{"compound": "4H-SiC", "system": "complex formed by an As atom occupying a Si lattice site and a Be atom occupying a Si lattice site, lowest formation energy configuration for each q", "method": "r²SCAN", "remark": "not checked against measurements", "lowest eigenvalue of the elastic dipole tensor in charge state 0 (positive for lattice expansion) [eV]": -0.3, "intermediate principal elastic dipole component, charge 0 (sign convention: positive = expansive) [eV]": 3.1, "largest principal value of the elastic dipole tensor in charge state 0 (positive for lattice expansion) [eV]": 3.3}
{"compound": "clean Si(001)-2×1, strained by −1.5% in its plane", "system": "neutral As atom on Si's site, A_cell = 2.29 nm²", "method": "r2SCAN+rVV10", "remark": "a carrier lies partly on the slab's underside; its k-points omit Γ, so the gap may be too wide", "calculated band gap of the slab with surface states, As at the sixth atomic layer [eV]": 0.17, "calculated gap of the thin slab with its surface states (with As in the ninth atomic layer) [eV]": 0.14}
{"compound": "gas-phase protolysis of the aluminum complex Al(N(CH3)2)3 by HBr to give Al(N(CH3)2)2Br + HN(CH3)2", "method": "r2SCAN-D4//ωB97X-D3(BJ)", "heat of reaction ΔH at 298 K [kJ/mol]": -80.6}
{"compound": "reaction HfI4(g) + 2 SiH3N(CH3)2(g) → HfSi2(s) + 2 CH3NCH2(g) + 4 H2(g) + 4 I(g)", "method": "RPBE//rev-vdW-DF2", "remark": "this method missed its lab check, putting depositions too far uphill", "electronic reaction energy ΔE_r [eV]": 9.89, "Gibbs free energy of reaction at 200 °C and 1 bar partial pressure of each gas [eV]": 5.75, "Gibbs free energy of reaction at 300 °C and 1 bar partial pressure of each gas [eV]": 4.99, "Gibbs free energy of reaction at 400 °C and 1 bar partial pressure of each gas [eV]": 4.21}
{"compound": "zinc blende GaP", "system": "complex formed by an O atom occupying a P lattice site and a Si atom occupying a Ga lattice site, charge +1, spin 1/2, about Cs symmetry, nucleus: Ga with 4 P at 2.36 to 2.37 Å, 3.78 Å from the atom with the most spin, mean of 2 alike", "method": "DD-PBE0 on HSE06 geometries", "remark": "this charge is never the stable one", "site spin magnetisation (Voronoi-cell integration) [electrons]": 0.016}
{"compound": "TiB2", "space_group": "P6/mmm", "system": "Cd on B's site", "method": "PBEsol on r2SCAN geometries", "remark": "not checked against measurements; may not be converged with the cell's size", "solution energy of Cd relative to bulk Cd and bulk B [eV]": 8.18}
{"compound": "excess oxygen atom in a-W64B20N16", "system": "in one cell, at the most stable site, with nearby atoms W 2.17, W 2.19, W 2.19, W 2.21, N 2.46 Å away, without zero-point energy", "method": "r²SCAN", "remark": "not checked against measurements; a learned potential made the glass", "solution energy E_s per dissolved atom at the energetically preferred site, from O2 gas (spin S = 1) [eV]": -3.01}
{"compound": "VSi2", "space_group": "P6222", "system": "interstitial N atom, most favorable position, N surrounded by 2 Si and 3 V atoms, supplied by NH3 decomposition with H2 evolution", "method": "r2SCAN+rVV10 on rescaled r2SCAN geometries", "remark": "not checked against measurements", "E_sol (no ZPE) [eV]": 2.65, "impurity solution energy after r2SCAN zero-point correction [eV]": 2.25}